Calculated properties

## Sr2ZnO2Cl2 (space group I4/mmm)
DFT (PBEsol) results
reciprocal of the direction-averaged inverse hole effective mass: 0.711 m_0
Hill shear modulus: 35.15 GPa
Young's modulus (Voigt–Reuss–Hill average): 89.33 GPa
C11: 133.1 GPa
C12: 82.82 GPa

## Sr2SnS3Se (space group Ama2)
DFT (PBEsol) results
reciprocal of the direction-averaged inverse hole effective mass: 1.752 m_0
Hill shear modulus: 14.13 GPa
Young's modulus (Voigt–Reuss–Hill average): 36.88 GPa
Poisson's ratio (Voigt–Reuss–Hill average): 0.305
polycrystalline longitudinal sound velocity: 3.505 km/s

## TiSiO₄ (space group I4̄m2)
r2SCAN meta-GGA results
remark: doubtful
reciprocal of the direction-averaged inverse hole effective mass: 3.606 m_0

## MgZn₄SeTe₄ (space group R3m)
AM05 results
reciprocal of the direction-averaged inverse hole effective mass: 0.226 m_0